{"formula": "coherent rutile TiO₂/SiO₂ multilayer with periodic (100) stacking", "case": "5 and 1 cation planes in turn, stress-free, space group P2/m", "xc": "r2SCAN+rVV10", "remark": "not checked against measurements", "O character of the VBM": 0.99, "relative contribution of Ti orbitals to the CB edge": 0.93, "relative contribution of O orbitals to the CB edge": 0.06}